First-principles data

tetragonal MgCoPb2O4 (P4/mmm) by GGA-PBE -> net magnetization 0.1 μB per atom
monoclinic Ni8PtMn3 (C2/m) by GGA-PBEsol -> net magnetization 1.2 μB per atom
tetragonal Ni5PtFe2Mn2 (P4mm) by GGA-PBEsol -> net magnetization 1.6 μB per atom
rock-salt CrN (Fm-3m) by r²SCAN (remark: not the ground state) -> net magnetization 1.5 μB per atom
rhombohedral GaAlNd2O6 (R-3) by revTPSS -> net magnetization 0.6 μB per atom
hexagonal ReTiSe4 (P-6m2), at p = 1 GPa by LDA -> net magnetization 0.0 μB per atom
Pd2PtNi5 (P4/mmm) by LAK -> net magnetization 0.7 μB per atom
Heusler MnNi2Ge (Fm-3m), at 10 GPa by GGA-PBEsol -> net magnetization 0.9 μB per atom